First-principles data

PtSTe on WS2 was studied in r2SCAN+rVV10 with HSE06 band edges, where its conduction band step from WS2 to PtSTe equals -0.00903 eV.
Within r2SCAN+rVV10 with HSE06 band edges, RbO(001) on MnPS3(001) is found to have a valence band step from MnPS3 to RbO of 1.61 eV and a conduction band step from MnPS3 to RbO of 2.12 eV.
HfN(100) grown on Ni3Si(100) was studied in r2SCAN+rVV10, where its W_sep equals 3.99 J/m², its shortest distance across the interface equals 2.12 Å and its Φ(HfN) − Φ(Ni3Si) equals -2.72 eV.
the Hf(10-10)/1L GaTe junction was studied in r2SCAN+rVV10 with HSE06 band edges (remark: the sheet didn't stay whole; this method failed a lab check: a barrier's change between two contacts, against spectra), where its electron injection barrier equals 1.14 eV and its hole injection barrier equals 0.984 eV.
Within r2SCAN+rVV10, WSe2(0001) grown on AlPO4(0001) is found to have a W_sep of 0.302 J/m², a shortest distance across the interface of 2.85 Å and an interface dipole of -0.718 eV.
Within r2SCAN+rVV10, ScSe(100) grown on Ba2CaWO6(110) is found to have a shortest distance across the interface of 2.05 Å and an interface dipole of 1.09 eV.
Within r2SCAN+rVV10, C2/m TaSb2(001) on Imma Zn2SnO4(100) [spinel (110)], fit 2 (remark: this method failed a lab check: work of separation) is found to have a W_sep of 2.66 J/m².
Al3CuNi (P-3m1, No. 164) was studied in DFT-r2SCAN, where its theoretical density equals 4.82 g/cc, its ΔE vs. competing phases equals -12 meV per atom, its cohesive energy equals 4.32 eV/atom and its total density of states (TDOS) at EF equals 0.18 per eV per atom.